compound; symmetry; system; functional; average electron effective mass [m₀]
SrBaZr2O6; Amm2, #38; -; r2SCAN meta-GGA; 0.52
AlPO4; I-4, #82; +1.2% axial strain in the [110] direction; revPBE; 0.57
Lu2Sc2InGa2N7; Imm2, #44; -; DFT (PBE); 0.34
BaSr2MgGe2O8; P-3m1; -3% biaxial strain in the (0001) plane; DFT (PBE); 0.39